- amorphous InGaZnO4 slab bearing 6.9 OH per square nanometer of surface, band of the antisymmetric deformation of CH3 bonded to C (2 modes per cell) at the reacting site after the step O-H* + ZnEt2 → O-ZnEt* + C2H6, simulation cell of 1.2 nm²: PBEsol (remark: not checked against measurements; one small patch, and a learned potential made the glass; the product may have lower forms) infrared intensity (per cell, field normal to the surface) 2.3 km/mol
- amorphous In-Ga-Zn oxide (In:Ga:Zn = 4:1:1), O atom (bonded to 3 In and 1 Zn at 2.07 to 2.19 Å), defect-free, quenched sample 5: r²SCAN with semicore states (remark: such values missed their lab check; a learned potential made the glass; the sign means little, as η is near 1) quadrupole coupling C_Q of ¹⁷O 1.93 MHz
- tetragonal (P42/nmc) ZrO2 with Y on 3.12% of the cation sites and H on 1.56% of the anion sites, stress-free, one quasi-random Zr31YO63H cell: HSE06 on r²SCAN+rVV10 geometries (remark: not checked against measurements) calculated band gap (counting any defect levels) 5.49 eV
- non-crystalline In–Ga–Zn oxide with [In]:[Ga]:[Zn] = 1:2:1, O atom (bonded to 1 In, 1 Ga and 1 Zn; 3.05 Å from the defect) at an O vacancy holding one H (charge +1; as H on metal; the missing O was bonded to 1 In and 2 Ga; nearest metals Ga at 1.8 Å, In at 2.3 Å, Zn at 2.8 Å, Zn at 2.8 Å and Zn at 3.1 Å): LAK on r²SCAN geometries (remark: such values missed their lab check; a learned potential made the glass) quadrupole coupling C_Q of ¹⁷O 5.01 MHz
- Si (space group Fd-3m), Te on Si's site at the 90° Shockley partial, Burgers vector 1/6⟨112⟩, line along ⟨110⟩, glide plane (111), core structure: glide set, with the single-period reconstruction, one defect per 15.4 Å of line: HSE06 on r²SCAN geometries (remark: the same calculation in r2SCAN missed its lab check; the clean core has a lower form, which was corrected for) binding energy to the dislocation (positive if they attract, Fermi level 0.1 eV above the valence band) 0.41 eV, binding energy to the dislocation (positive if they attract, Fermi level 0.98 eV above the valence band) 1.58 eV
- TaN (space group P-62m), Rh migration by the vacancy mechanism, on Ta's site, paired with a vacancy of Ta: RPBE on r²SCAN geometries (remark: not checked against measurements; may not be converged with the cell's size) solute-vacancy binding energy (positive if they attract) -0.03 eV
- adsorbate-free amorphous Al2O3, one impact of a neutral 35 eV Ar atom, perpendicular incidence, impact site 0.1 Å from the centre of the largest hollow among the top atoms, path missing O (1.6 Å below the top) by 0.60 Å and Al (1.7 Å below the top) by 1.78 Å, slab temperature 0 K: RPBE on r²SCAN geometries (remark: not checked against measurements; one trajectory, not a mean; a learned potential made the glass) lasting energy change (of the relaxed slab and whatever left it, at rest, over the untouched slab and the free projectile) 2.60 eV
- hexagonal Pd2Si (space group P-62m), point defect Bi_{Si}, most stable of the symmetry-inequivalent sites: r2SCAN (remark: not checked against measurements) solution energy (against bulk Bi and bulk Si) 1.68 eV
- Ni (space group Fm-3m), free-standing 0.48 nm diameter [100] nanowire, 6 atoms per repeat, 300 K, current along the wire: PBEsol (remark: not checked against measurements) ballistic conductance 3.02 G₀, ballistic conductance per cross-sectional area 1.30 ×10¹⁵ S/m², ratio to the bulk's ballistic conductance per area 0.670, ratio to the bulk's conductivity (at the same constant relaxation time) 0.897, share of the ballistic conductance in the majority spin channel 50 %
- In_1 on clean RuAl(110), without surface reaction: RPBE (remark: the same calculation in r2SCAN+rVV10 missed its lab check) binding energy against the free atom (positive if bound) 2.70 eV
- AlN(10-10) with all top-layer Al and N atoms singly terminated by NH2 and H, respectively, etch step *Al + *NH2 + HI(g) → *Al-I + NH3(g) (HI turning NH2 into NH3), in-plane cell area of 0.93 nm²: r²SCAN+rVV10 change in the cell's outward dipole (after the step, with any gaseous product gone, from the surface before the step) -0.31 e Å
- hexagonal ZrB2 (space group P6/mmm), V_Zr–F complex, F neighboring 1 B, incl. Zr vacancy formation, μ_F from HF with H2 as product, μ_Zr from pure Zr: r2SCAN (remark: not checked against measurements) solution energy (without zero-point energy) 7.62 eV, solution energy (with zero-point energy) 7.57 eV
- the reaction SiHCl3* → SiHCl2* + Cl* on Ni/Si-terminated NiSi(111) precovered with 1.9 acac per nm², 1.54 nm² cell, acac: acetylacetonate: harmonic transition-state theory on optB88-vdW//rev-vdW-DF2 (remark: the same calculation in rev-vdW-DF2 missed its lab check on clean surfaces' barriers; the path may rise further; only an estimate, as no saddle converged) log10 of the forward rate constant in s⁻¹ (200 °C) 6.6, log10 of the forward rate constant in s⁻¹ (300 °C) 7.5, log10 of the forward rate constant in s⁻¹ (400 °C) 8.1, log10 of the backward rate constant in s⁻¹ (300 °C, per site at unit coverages) -2.2, log10 of the reaction probability per collision from the gas (300 °C, if the layer doesn't block it) -3.3
- gas-phase reaction Ir(iPr-amd)(chd) + H2 → IrH(chd) + HiPr-amd, chd: 1,3-cyclohexadiene, iPr-amd: N,N'-diisopropylacetamidinato: transition-state theory on ωB97M-V//PBE0-D3(BJ) (remark: not checked against measurements; the saddle lies below the separated products; oxidative addition wasn't searched) log10 of the rate per molecule in s⁻¹ under 100 Pa of the co-reactant (300 °C) -2.7, log10 of the rate per molecule in s⁻¹ under 100 Pa of the co-reactant (400 °C) -0.7
- W-for-Cu substitution at the coincidence-site-lattice interface of θ-CuAl2(001) (Al-terminated) and α-quartz SiO2(0001) (O-terminated), solute coverage 1 atom per 1.08 nm², 3:5 coincidence cell, 15° rotation, SiO2 strained 3.5% and -0.4%: r2SCAN (remark: not checked against measurements; an idealized interface, with no sites tried inside the SiO2; the partner has distorted) segregation energy from a substitutional site in bulk CuAl2 (negative if bound) (most stable site) -1.20 eV
- reaction Ru(Me-amd)2(CO)2* → Ru(Me-amd)(CO)2* + Me-amd* on Ru(10-15) precovered with 11.8 H per nm², 1.69 nm² cell, Me-amd: N,N'-dimethylacetamidinate: harmonic transition-state theory on r²SCAN+rVV10//rev-vdW-DF2 (remark: the same calculation in rev-vdW-DF2 missed its lab check on clean surfaces' barriers; the barrier may be far too high, as the path may not begin at the reactant's lowest pose; the saddle has no imaginary mode on a rigid slab; any barrier to entering the layer is left out; may be too fast, as any rise to the separated fragments isn't counted) log10 of the reaction probability per collision from the gas (300 °C, if the layer doesn't block it) 0.0
- rhombohedral LaAlO3 (space group R-3c), vacancy of Al next to interstitial H, charge -2, atom: O with 1 H at 0.98 Å, 1 Al at 1.93 Å and 4 La at 2.48 to 2.88 Å, 1.0 Å from the defect: r2SCAN Bader charge of O (ground state) -1.49 e, change in the Bader charge of O (from the perfect crystal) 0.06 e
- amorphous oxide of Ga and Zn in the atomic ratio 1:5, O atom (neighbours Zn at 1.92 Å (which has 4 O), Zn at 1.97 Å (4 O), Zn at 1.98 Å (5 O), Zn at 2.25 Å (5 O)), quenched structure 7 without defects, reorganized into a lower-energy form, spectrum broadened by 1 eV, energy scale aligned using the measured ZnO peak: LAK with a full core hole on r²SCAN geometries (remark: not checked against measurements; a learned potential made the glass) peak cross-section of the O K-edge absorption (1st of 2 peaks) 1.19 Mb, peak cross-section of the O K-edge absorption (2nd of 2 peaks) 0.60 Mb
- initially bare rutile GeO2(110), after replacing 2.8 O per nm² by 2 Cl each, 1.07 nm² cell: r²SCAN+rVV10 (remark: from a provisional projection; sensitive to the slab's thickness) mean ICOHP of the intact back bonds to O before the modification (surface Ge bonded to 1 Cl of the added atoms) -5.55 eV, mean ICOHP of the intact back bonds to O after the modification (surface Ge bonded to 1 Cl of the added atoms) -5.55 eV
- cluster of 4 Nb atoms on a MoTe2 monolayer, lowest-energy 2D structure, lying flat: r²SCAN+rVV10 shortest Nb-Nb distance within the cluster 2.26 Å, shortest distance to a surface Te atom 2.71 Å, net Bader charge on the cluster 1.09 e, net Hirshfeld spin moment on the cluster 0.9 μB, adhesion energy against the free cluster frozen in this shape (positive if bound) 3.68 eV
- gas-phase ion-pair formation e⁻ + Hf(NMe2)3(SMe) → Hf(NMe2)2(SMe)⁺ + NMe2⁻ + e⁻: r²SCAN-D4//ωB97X-D3(BJ) (remark: not checked against measurements) thermochemical threshold energy at 0 K 9.12 eV
- loss of one Cl atom from adsorbed RhCl3 to the Rh(111) surface, leaving RhCl2* and Cl*, at a silicon precoverage of 9.9 atoms per nm², A = 1.01 nm²: optB88-vdW//rev-vdW-DF2 (remark: the same calculation in rev-vdW-DF2 missed its lab check on clean surfaces' barriers; a bond is so stretched that an adsorbate may be little more than its pieces; it may split as it lands) activation barrier from the adsorbed reactant 0.24 eV
- SiH3N(CH3)2* → SiH2N(CH3)2* + H* on Si-terminated CoSi2(111) with 4.0 Cp nm⁻² preadsorbed, A = 1.49 nm²: harmonic transition-state theory on r²SCAN+rVV10//rev-vdW-DF2 (remark: the same calculation in rev-vdW-DF2 missed its lab check on clean surfaces' barriers; the layer has a lower arrangement that the search missed; the saddle has no imaginary mode on a rigid slab; the layer rearranges into a higher form than its reference, and a lower one may exist; may be too fast, as any rise to the separated fragments isn't counted) log10 of the reaction probability per collision from the gas (300 °C, if the layer doesn't block it) -10.8
- amorphous In-Ga oxide (In:Ga = 1:1), In atom (bonded to 5 O; 3.81 Å from the defect) at an O vacancy (charge 0; the missing O was bonded to 1 In and 2 Ga; nearest metals Ga at 1.4 Å, In at 1.9 Å, Ga at 2.2 Å, In at 3.6 Å and Ga at 3.7 Å): r2SCAN (remark: such values missed their lab check, which had only other elements; a learned potential made the glass) quadrupole coupling C_Q of ¹¹⁵In 209 MHz, field-gradient asymmetry η 0.22
- hydroxylated α-cristobalite SiO2(101) (single silanols, 4.9 OH/nm²), band of the Si-O stretch of OH bonded to Si (mixed with the motion of the slab's own bonds; 3 modes per cell) at the reacting site after the step O-HfCl3* + O → O-HfOCl2* + Cl (earlier: HfCl4 binds at O-H and loses Cl as HCl), simulation cell of 1.6 nm²: rev-vdW-DF2 (remark: the product may have lower forms) mean length of the stretching bonds 1.626 Å
- cubic Y2O3, H_{i}–Hf_{Y} complex, charge +1, spin 1/2, on the Y site with 6 O at a mean 2.28 Å, about C1 symmetry, nucleus: Y with 6 O at 2.26 to 2.33 Å and 1 H at 2.41 Å, 2.41 Å from the atom with the most spin: HSE06 (remark: this charge is never the stable one; the isotropic part lacks core polarization) isotropic ⁸⁹Y hyperfine coupling a 8.86 MHz, axial ⁸⁹Y hyperfine coupling b (A∥ = a + 2b) -0.18 MHz
- reactant complex of the gas-phase protolysis MoH2(EtCp)2 + HCl → MoH(EtCp)2Cl + H2, multiplicity: singlet: r²SCAN-D4//ωB97X-D3(BJ) (remark: not checked against measurements) enthalpy at 298 K relative to the separated reactants -39.8 kJ/mol
- aminated m-HfO2(001) surface with bridging NH2 and bridging OH coverages of 3.8 and 3.8 nm⁻², respectively, C atom (bonded to O and 2 C, and to N of the surface) of intact adsorbed hexafluoroacetylacetone (enol), coverage 0.95 × 10¹⁴ cm⁻²: r²SCAN ΔSCF on r²SCAN+rVV10 geometries (remark: its lab check passed, but had no case like this; the surface is metastable, as it has a lower form; at best metastable, as a reacted form is lower; a bond of the surface opens) core-level C 1s binding energy (from the vacuum level of the adsorbate-free surface, calibrated to one measured line) 292.39 eV
- RuO2 (space group P42/mnm), interstitial Ar, most stable site, Ar next to 7 O and 1 Ru, host Ru displaced off the lattice sites: r2SCAN (remark: run without spin, though r2SCAN would give the crystal moments; rough, from a coarse k-mesh) relaxation volume 21.8 Å³
- reaction ZrCp2Cl2* → Zr(cyclo[CCHCHCHCH])CpCl2* + H* on Al-terminated D023-ZrAl3(110): RPBE//rev-vdW-DF2 activation barrier from the adsorbed reactant 1.16 eV, energy of the transition state relative to the gas-phase reactant 1.15 eV
- Bi3SbTe6 (space group R-3m), interstitial C, an ordered alloy: r²SCAN+rVV10 with HSE06 band edges (remark: a lower state may be missing; spin-orbit coupling matters here, and is left out; this method missed its lab check) transition level above valence band (+1/0) 0.16 eV, transition level below conduction band (+1/0) 0.54 eV, transition level above valence band (0/-2) 0.25 eV, transition level below conduction band (0/-2) 0.45 eV
- the gas-phase protolysis Zr(NH2)F3 + NH3 → Zr(NH2)2F2 + HF: collision-limit rate theory on CCSD(T)//ωB97X-D3(BJ) (remark: the same calculation in ωB97M-V missed its lab check on rates; no saddle was found, and the real rate may be far lower) log10 of an upper bound on the rate constant in cm³ molecule⁻¹ s⁻¹ (100 °C, high-pressure limit) -24.8, log10 of an upper bound on the rate constant in cm³ molecule⁻¹ s⁻¹ (200 °C, high-pressure limit) -21.5, log10 of an upper bound on the rate constant in cm³ molecule⁻¹ s⁻¹ (300 °C, high-pressure limit) -19.3, log10 of an upper bound on the rate constant in cm³ molecule⁻¹ s⁻¹ (400 °C, high-pressure limit) -17.7